First-principles data

K4MgPu3O12 [Im-3m]
functional: r2SCAN shifted to the HSE06 gap
refractive index in the long-wavelength limit: 2.30
high-frequency relative permittivity: 5.31
589 nm refractive index: 2.75
direct absorption edge (α = 1 μm⁻¹): 2.36 eV
theoretical optical absorption onset relative to E_g: 0.24 eV
direct absorption edge (α = 10 μm⁻¹): 2.38 eV

PuScHgO6 [P-31c]
functional: r2SCAN shifted to the HSE06 gap
refractive index in the long-wavelength limit: 2.38
high-frequency relative permittivity: 5.67
589 nm refractive index: 2.56
Δn (long-wavelength limit): 0.190
refractive-index anisotropy at 589 nm: 0.216
direct absorption edge (α = 1 μm⁻¹): 2.78 eV

AcInPuO6 [P-31c]
functional: r2SCAN shifted to the HSE06 gap
refractive index in the long-wavelength limit: 2.04
high-frequency relative permittivity: 4.18
589 nm refractive index: 2.12
Δn (long-wavelength limit): 0.110
refractive-index anisotropy at 589 nm: 0.142
direct absorption edge (α = 1 μm⁻¹): 2.71 eV

Cu6Fe2SnS8 [P-4m2]
functional: r2SCAN shifted to the HSE06 gap
refractive index in the long-wavelength limit: 3.40
high-frequency relative permittivity: 11.5
589 nm refractive index: 4.07
Δn (long-wavelength limit): 0.054
refractive-index anisotropy at 589 nm: 0.138
direct absorption edge (α = 1 μm⁻¹): 1.37 eV

W2CrSe2S4 [R3m]
functional: r2SCAN+rVV10 shifted to the HSE06 gap
refractive index in the long-wavelength limit: 3.89
high-frequency relative permittivity: 15.1
589 nm refractive index: 4.03
Δn (long-wavelength limit): 1.328
refractive-index anisotropy at 589 nm: 1.116
direct absorption edge (α = 1 μm⁻¹): 0.78 eV

Zn4P6N12Te [I-43m]
functional: r2SCAN shifted to the HSE06 gap
refractive index in the long-wavelength limit: 2.06
high-frequency relative permittivity: 4.26
589 nm refractive index: 2.11
Abbe number (ν_d): 37
direct absorption edge (α = 1 μm⁻¹): 5.87 eV
theoretical optical absorption onset relative to E_g: 0.07 eV

La2H2TeSe [P-3m1]
functional: r2SCAN shifted to the HSE06 gap
refractive index in the long-wavelength limit: 2.73
high-frequency relative permittivity: 7.47
589 nm refractive index: 2.97
Δn (long-wavelength limit): 0.039
refractive-index anisotropy at 589 nm: 0.046
direct absorption edge (α = 1 μm⁻¹): 2.70 eV

cubic double perovskite TaBiBa2O6
functional: r2SCAN shifted to the HSE06 gap + spin-orbit coupling
refractive index in the long-wavelength limit: 2.22
high-frequency relative permittivity: 4.92
589 nm refractive index: 2.31
Abbe number (ν_d): 15
direct absorption edge (α = 1 μm⁻¹): 3.03 eV
theoretical optical absorption onset relative to E_g: 0.00 eV

Cm2MoN4 [Fddd]
functional: r2SCAN shifted to the HSE06 gap
refractive index in the long-wavelength limit: 2.80
high-frequency relative permittivity: 7.83
589 nm refractive index: 3.10
Δn (long-wavelength limit): 0.152
refractive-index anisotropy at 589 nm: 0.122
direct absorption edge (α = 1 μm⁻¹): 2.19 eV

U2CeCs2Se6 [C2/m]
functional: r2SCAN+rVV10 shifted to the HSE06 gap
refractive index in the long-wavelength limit: 2.89
high-frequency relative permittivity: 8.34
589 nm refractive index: 2.10
Δn (long-wavelength limit): 1.436
refractive-index anisotropy at 589 nm: 0.210
direct absorption edge (α = 1 μm⁻¹): 0.66 eV

CaFe2O4-type Dy2BaS4
functional: r2SCAN+rVV10 shifted to the HSE06 gap
refractive index in the long-wavelength limit: 2.35
high-frequency relative permittivity: 5.52
589 nm refractive index: 2.47
Δn (long-wavelength limit): 0.049
refractive-index anisotropy at 589 nm: 0.062
direct absorption edge (α = 1 μm⁻¹): 3.38 eV

C5H6N4OS [C2/c]
functional: r2SCAN+rVV10 shifted to the HSE06 gap
refractive index in the long-wavelength limit: 1.91
high-frequency relative permittivity: 3.63
589 nm refractive index: 2.00
Δn (long-wavelength limit): 0.429
refractive-index anisotropy at 589 nm: 0.549
Abbe number (ν_d): 11

La3NbO7 [Cmcm]
functional: r2SCAN shifted to the HSE06 gap
refractive index in the long-wavelength limit: 2.10
high-frequency relative permittivity: 4.41
589 nm refractive index: 2.15
Δn (long-wavelength limit): 0.030
refractive-index anisotropy at 589 nm: 0.034
Abbe number (ν_d): 30

CdBiTlCl6 [P-31c]
functional: r2SCAN shifted to the HSE06 gap + spin-orbit coupling
refractive index in the long-wavelength limit: 1.99
high-frequency relative permittivity: 3.94
589 nm refractive index: 2.08
Δn (long-wavelength limit): 0.018
refractive-index anisotropy at 589 nm: 0.018
Abbe number (ν_d): 13

Y3VO8H3 [P21/m]
functional: r2SCAN+U shifted to the HSE06 gap
refractive index in the long-wavelength limit: 1.88
high-frequency relative permittivity: 3.52
589 nm refractive index: 1.90
Δn (long-wavelength limit): 0.033
refractive-index anisotropy at 589 nm: 0.035
Abbe number (ν_d): 45

CaTaO2N [Pmc21]
functional: r2SCAN shifted to the HSE06 gap
refractive index in the long-wavelength limit: 2.40
high-frequency relative permittivity: 5.75
589 nm refractive index: 2.54
Δn (long-wavelength limit): 0.376
refractive-index anisotropy at 589 nm: 0.530
direct absorption edge (α = 1 μm⁻¹): 2.95 eV

C12H12CoS [C2]
functional: r2SCAN+rVV10 shifted to the HSE06 gap
refractive index in the long-wavelength limit: 1.98
high-frequency relative permittivity: 3.92
589 nm refractive index: 2.32
Δn (long-wavelength limit): 0.186
refractive-index anisotropy at 589 nm: 0.830
direct absorption edge (α = 1 μm⁻¹): 2.26 eV

CdTl2CsF5 [Immm]
functional: r2SCAN shifted to the HSE06 gap
refractive index in the long-wavelength limit: 1.75
high-frequency relative permittivity: 3.08
589 nm refractive index: 1.79
Δn (long-wavelength limit): 0.005
refractive-index anisotropy at 589 nm: 0.001
Abbe number (ν_d): 29

PuMnNaCl6 [P-31c]
functional: r2SCAN+U+rVV10 shifted to the HSE06 gap
refractive index in the long-wavelength limit: 1.70
high-frequency relative permittivity: 2.89
589 nm refractive index: 1.72
Δn (long-wavelength limit): 0.042
refractive-index anisotropy at 589 nm: 0.046
Abbe number (ν_d): 49

C8H14 [P21/c]
functional: r2SCAN+rVV10 shifted to the HSE06 gap
refractive index in the long-wavelength limit: 1.62
high-frequency relative permittivity: 2.61
589 nm refractive index: 1.64
Δn (long-wavelength limit): 0.110
refractive-index anisotropy at 589 nm: 0.126
Abbe number (ν_d): 42

CdNaRbTe2 [I-4m2]
functional: r2SCAN+rVV10 shifted to the HSE06 gap
refractive index in the long-wavelength limit: 2.40
high-frequency relative permittivity: 5.76
589 nm refractive index: 2.74
Δn (long-wavelength limit): 0.075
refractive-index anisotropy at 589 nm: 0.150
direct absorption edge (α = 1 μm⁻¹): 1.95 eV

Ca2LaVN4 [Pmn21]
functional: r2SCAN shifted to the HSE06 gap
refractive index in the long-wavelength limit: 2.43
high-frequency relative permittivity: 5.90
589 nm refractive index: 2.59
Δn (long-wavelength limit): 0.093
refractive-index anisotropy at 589 nm: 0.130
Abbe number (ν_d): 11

LaPr2SmO4Se3 [Amm2]
functional: r2SCAN shifted to the HSE06 gap
refractive index in the long-wavelength limit: 2.59
high-frequency relative permittivity: 6.71
589 nm refractive index: 3.02
Δn (long-wavelength limit): 0.919
refractive-index anisotropy at 589 nm: 1.729
direct absorption edge (α = 1 μm⁻¹): 2.47 eV

Ba2AmSbO6 [R-3]
functional: r2SCAN shifted to the HSE06 gap
refractive index in the long-wavelength limit: 1.96
high-frequency relative permittivity: 3.84
589 nm refractive index: 2.02
Δn (long-wavelength limit): 0.011
refractive-index anisotropy at 589 nm: 0.028
Abbe number (ν_d): 15